Simulation summary

formula; case; functional; result
isolated neutral Ga–Rh atom pair; lowest electronic state found; scalar-relativistic r2SCAN; "energy spacing of the two most stable electronic configurations identified at an interatomic distance of 1 Å 0.29 eV; energy spacing of the two most stable electronic configurations identified at an interatomic distance of 1.1 Å 0.61 eV; energy spacing of the two most stable electronic configurations identified at an interatomic distance of 1.2 Å 0.45 eV; energy spacing of the two most stable electronic configurations identified at an interatomic distance of 1.3 Å 0.89 eV; energy spacing of the two most stable electronic configurations identified at an interatomic distance of 1.8 Å 0.46 eV; energy spacing of the two most stable electronic configurations identified at an interatomic distance of 2 Å 0.05 eV"
an isolated pair of neutral Co and As atoms; lowest electronic state found; scalar-relativistic r2SCAN; "energy spacing of the two most stable electronic configurations identified at an interatomic distance of 0.7 Å 0.79 eV; energy spacing of the two most stable electronic configurations identified at an interatomic distance of 0.8 Å 0.10 eV; energy spacing of the two most stable electronic configurations identified at an interatomic distance of 0.9 Å 0.04 eV; energy spacing of the two most stable electronic configurations identified at an interatomic distance of 1 Å 0.83 eV; energy spacing of the two most stable electronic configurations identified at an interatomic distance of 1.1 Å 0.03 eV; energy spacing of the two most stable electronic configurations identified at an interatomic distance of 1.2 Å 0.14 eV"
isolated neutral Li–Cs atom pair; lowest electronic state found; scalar-relativistic r2SCAN; "energy spacing of the two most stable electronic configurations identified at an interatomic distance of 2.8 Å 0.46 eV; energy spacing of the two most stable electronic configurations identified at an interatomic distance of 3 Å 0.59 eV"
isolated neutral S–Cl atom pair; lowest electronic state found; scalar-relativistic r2SCAN; "energy spacing of the two most stable electronic configurations identified at an interatomic distance of 0.15 Å 0.08 eV; energy spacing of the two most stable electronic configurations identified at an interatomic distance of 0.2 Å 0.53 eV; energy spacing of the two most stable electronic configurations identified at an interatomic distance of 0.25 Å 0.49 eV; energy spacing of the two most stable electronic configurations identified at an interatomic distance of 0.3 Å 0.49 eV; energy spacing of the two most stable electronic configurations identified at an interatomic distance of 0.7 Å 0.16 eV; energy spacing of the two most stable electronic configurations identified at an interatomic distance of 0.8 Å 0.84 eV"
an isolated pair of neutral Ca and Rh atoms; lowest electronic state found; scalar-relativistic r2SCAN; energy spacing of the two most stable electronic configurations identified at an interatomic distance of 2 Å 0.33 eV
isolated neutral K–Cd atom pair; lowest electronic state found; scalar-relativistic r2SCAN; "energy spacing of the two most stable electronic configurations identified at an interatomic distance of 0.35 Å 0.24 eV; energy spacing of the two most stable electronic configurations identified at an interatomic distance of 0.45 Å 0.03 eV; energy spacing of the two most stable electronic configurations identified at an interatomic distance of 0.6 Å 0.20 eV; energy spacing of the two most stable electronic configurations identified at an interatomic distance of 1.4 Å 0.87 eV; energy spacing of the two most stable electronic configurations identified at an interatomic distance of 1.5 Å 0.71 eV; energy spacing of the two most stable electronic configurations identified at an interatomic distance of 1.6 Å 0.57 eV"
isolated neutral Ti–Te atom pair; lowest electronic state found; scalar-relativistic r2SCAN; "energy spacing of the two most stable electronic configurations identified at an interatomic distance of 0.3 Å 0.12 eV; energy spacing of the two most stable electronic configurations identified at an interatomic distance of 0.35 Å 0.60 eV; energy spacing of the two most stable electronic configurations identified at an interatomic distance of 0.4 Å 0.31 eV; energy spacing of the two most stable electronic configurations identified at an interatomic distance of 1 Å 0.68 eV; energy spacing of the two most stable electronic configurations identified at an interatomic distance of 1.1 Å 0.04 eV; energy spacing of the two most stable electronic configurations identified at an interatomic distance of 1.2 Å 0.67 eV"
isolated neutral V–Kr atom pair; lowest electronic state found; scalar-relativistic r2SCAN; "energy spacing of the two most stable electronic configurations identified at an interatomic distance of 0.25 Å 0.52 eV; energy spacing of the two most stable electronic configurations identified at an interatomic distance of 0.3 Å 0.96 eV; energy spacing of the two most stable electronic configurations identified at an interatomic distance of 0.35 Å 0.05 eV; energy spacing of the two most stable electronic configurations identified at an interatomic distance of 0.4 Å 0.05 eV; energy spacing of the two most stable electronic configurations identified at an interatomic distance of 0.45 Å 0.23 eV; energy spacing of the two most stable electronic configurations identified at an interatomic distance of 0.5 Å 0.51 eV"
isolated neutral Pd–Pb atom pair; lowest electronic state found; scalar-relativistic r2SCAN; "energy spacing of the two most stable electronic configurations identified at an interatomic distance of 0.7 Å 0.91 eV; energy spacing of the two most stable electronic configurations identified at an interatomic distance of 0.8 Å 0.98 eV; energy spacing of the two most stable electronic configurations identified at an interatomic distance of 0.9 Å 0.82 eV; energy spacing of the two most stable electronic configurations identified at an interatomic distance of 1 Å 0.75 eV; energy spacing of the two most stable electronic configurations identified at an interatomic distance of 1.1 Å 0.26 eV; energy spacing of the two most stable electronic configurations identified at an interatomic distance of 1.2 Å 0.81 eV"
isolated neutral Cu–Re atom pair; lowest electronic state found; scalar-relativistic r2SCAN; "energy spacing of the two most stable electronic configurations identified at an interatomic distance of 0.35 Å 0.63 eV; energy spacing of the two most stable electronic configurations identified at an interatomic distance of 0.5 Å 0.28 eV; energy spacing of the two most stable electronic configurations identified at an interatomic distance of 0.6 Å 0.28 eV; energy spacing of the two most stable electronic configurations identified at an interatomic distance of 0.9 Å 0.88 eV; energy spacing of the two most stable electronic configurations identified at an interatomic distance of 1 Å 0.63 eV; energy spacing of the two most stable electronic configurations identified at an interatomic distance of 1.1 Å 0.31 eV"
isolated neutral Cl–Ir atom pair; lowest electronic state found; scalar-relativistic r2SCAN; "energy spacing of the two most stable electronic configurations identified at an interatomic distance of 0.9 Å 0.53 eV; energy spacing of the two most stable electronic configurations identified at an interatomic distance of 1 Å 0.32 eV; energy spacing of the two most stable electronic configurations identified at an interatomic distance of 1.8 Å 0.34 eV; energy spacing of the two most stable electronic configurations identified at an interatomic distance of 2 Å 0.07 eV"
an isolated pair of neutral Ne and I atoms; lowest electronic state found; scalar-relativistic r2SCAN; "energy spacing of the two most stable electronic configurations identified at an interatomic distance of 2.4 Å 0.53 eV; energy spacing of the two most stable electronic configurations identified at an interatomic distance of 2.6 Å 0.31 eV; energy spacing of the two most stable electronic configurations identified at an interatomic distance of 2.8 Å 0.17 eV; energy spacing of the two most stable electronic configurations identified at an interatomic distance of 3 Å 0.09 eV"